{"formula": "a-MoO3 vs. a-SiO2 substrate pair (the former modeling Mo native oxide with 4.1 OH/nm², the latter with 4.1 OH/nm²)", "case": "initial uptake of MoCl5 with no inhibitor, precursor supplied at 10 Pa", "xc": "transition-state theory on r2SCAN+rVV10 (no better than guessing on published processes)", "remark": "this method missed its lab check on sticking probabilities; first steps on ideal surfaces, not a film's selectivity; one patch of a glass that a learned potential made; the limits are for a further step that takes 1 s or no time; the slab has a lower form; this approach missed its lab check on selectivity; uptake on SiO2 may be too low; uptake on oxidised Mo is rough", "lower-bound estimate of the decadic logarithm of the uptake-rate ratio of oxidised Mo to SiO2 at 250 °C": -1.7, "lower-bound estimate of the decadic logarithm of the uptake-rate ratio of oxidised Mo to SiO2 at 400 °C": -1.3, "lower-bound estimate of the decadic logarithm of the uptake-rate ratio of oxidised Mo to SiO2 at 550 °C": -1.0, "log10 of the oxidized-Mo/SiO2 uptake rate ratio, upper limit, at 250 °C": 1.0, "log10 of the oxidized-Mo/SiO2 uptake rate ratio, upper limit, at 400 °C": 1.5, "log10 of the oxidized-Mo/SiO2 uptake rate ratio, upper limit, at 550 °C": 1.5}